DFT results

HSE06+BSE predicts that tetragonal ZnMg3O4 (P4/nmm) has a refractive index at 589 nm including excitonic effects of 1.910.
HSE06+BSE gives tetragonal ScBa2O3Cl (P4/nmm) a refractive index at 589 nm including excitonic effects of 2.056.
G0W0+BSE gives wurtzite ZnSe a refractive index at 589 nm including excitonic effects of 2.686. In experiments on ZnSe (F-43m), the refractive index is 2.41 (at 10600 nm).
HSE06+BSE predicts that BaSrCa2O2Se2 (P3m1) has a refractive index at 589 nm including excitonic effects of 2.290.